Calculated properties

At the DFT-PBEsol level, FeCoNi3 (space group Imm2) shows a ΔEf of -0.03 eV/atom.

According to AM05, NbV4Rh5 (space group P4/mmm) (remark: doubtful: it includes the strain energy of another functional's geometry) has a ΔEf of -0.36 eV/atom.

According to AM05, FePt4Ni2Pd (space group Pm) (remark: doubtful: it includes the strain energy of another functional's geometry) has a ΔEf of -0.08 eV/atom.

According to DFT-PBEsol, Ga7P5Sb2 (space group R3m) has a ΔEf of -0.25 eV/atom.

According to SevenNet-l3i5 (machine-learned potential), Sb2S2Te (space group I4/mmm) has a ΔEf of -0.01 eV/atom.

At the PET-OMAD-S (machine-learned potential) level, Mo3Ir (space group Pm-3n) shows a ΔEf of -0.10 eV/atom.

According to DFT-PBEsol, MnHg3S2Te2 (space group R-3m) has a ΔEf of -0.08 eV/atom.

According to MACE-MPA-0 (machine-learned potential), Hf3ZrSi2Te2 (space group P3m1) has a ΔEf of -0.78 eV/atom.

According to DFT-HSE06, Sc2Sb2Se3Te3 (space group Imm2) (remark: doubtful: it includes the strain energy of another functional's geometry) has a ΔEf of -0.65 eV/atom.

According to DFT-r2SCAN, YBiO4 (space group I41/amd) has a ΔEf of -2.05 eV/atom.

According to vdW-DF-C09, Rb2NaTa3O9 (space group P-3m1) (remark: doubtful: it includes the strain energy of another functional's geometry) has a ΔEf of -2.99 eV/atom.

According to r²SCAN+D3(BJ), In2Al4As5Sb (space group P3m1) (remark: doubtful: it includes the strain energy of another functional's geometry) has a ΔEf of -0.43 eV/atom.

According to r²SCAN-L, MnNiGa (space group P63/mmc) (remark: doubtful: it includes the strain energy of another functional's geometry) has a ΔEf of -0.30 eV/atom.

At the PBEsol+D3(BJ) level, NOF (space group P212121) (remark: doubtful: it includes the strain energy of another functional's geometry) shows a ΔEf of -0.54 eV/atom.

At the DFT-r2SCAN level, Sc6HfZrO2 (space group Cm) shows a ΔEf of -1.27 eV/atom.

At the rVV10 level, C8H8BrNTe2 (space group P21) shows a ΔEf of 0.04 eV/atom.

According to DFT-PBEsol, SrCuSb2 (space group P4/nmm) has a ΔEf of -0.53 eV/atom.

At the DFT-r2SCAN level, Nb6C5N (space group P-31m) shows a ΔEf of -0.73 eV/atom.

According to DFT-HSE06, Au8In3Sn (space group R3m) has a ΔEf of -0.05 eV/atom.

According to PET-OMat-S (machine-learned potential), Sr4Ni3P (space group Pmm2) has a ΔEf of -0.31 eV/atom.

At the TM level, LaMg5Ga2 (space group Immm) (remark: doubtful: it includes the strain energy of another functional's geometry) shows a ΔEf of -0.26 eV/atom.

At the DFT-PBEsol level, Al8P5As3 (space group Amm2) shows a ΔEf of -0.52 eV/atom.

According to SCAN, Fe2P2O7 (space group P21/c) (remark: doubtful: it includes the strain energy of another functional's geometry) has a ΔEf of -2.15 eV/atom.

At the DFT-r2SCAN level, Ta2Co8NiGa (space group P3m1) (remark: doubtful: it includes the strain energy of another functional's geometry) shows a ΔEf of -0.01 eV/atom.